First-principles data

Q: What does SevenNet-0 (machine-learned potential) give for Hf₄ZnGaN₂ [P6̄m2, no. 187]?
A: The shear modulus (Hill average) is 55.04 GPa, the Young's modulus (Hill average) is 145.8 GPa, the elastic constant C11 is 227.9 GPa, the elastic constant C12 is 95.56 GPa, the elastic constant C13 is 107.9 GPa and the elastic constant C33 is 175.4 GPa.

Q: What does PET-OMAD-S+D3(BJ) (machine-learned potential) give for NaLiCuPS₄ [I4̄, no. 82] (remark: doubtful: it relaxed to a cell whose proportions differ from the given one's by over 8%)?
A: The shear modulus (Hill average) is 17.02 GPa, the Young's modulus (Hill average) is 45.24 GPa, the elastic constant C11 is 87.10 GPa, the elastic constant C12 is 41.82 GPa, the elastic constant C13 is 39.03 GPa and the elastic constant C33 is 38.05 GPa.

Task: estimate the DFT-PBEsol result for Mg₃Ca [Fm3̄m, no. 225].
Answer: shear modulus (Hill average) 17.30 GPa, Young's modulus (Hill average) 43.90 GPa, elastic constant C11 41.24 GPa, elastic constant C12 26.89 GPa, elastic constant C44 30.75 GPa and Poisson's ratio (Hill average) 0.269

Task: estimate the DFT (LDA) result for CaSn2 [P-3m1].
Answer: shear modulus (Hill average) 18.47 GPa, Young's modulus (Hill average) 48.55 GPa, elastic constant C11 83.83 GPa, elastic constant C12 39.20 GPa, elastic constant C13 29.49 GPa and elastic constant C33 48.16 GPa